We ran SevenNet-0 (machine-learned potential) on a neutral Ni vacancy in TiRuNiAl (F-43m) (32-atom cell, from the pure elements) and found that its E_f is 1.57 eV.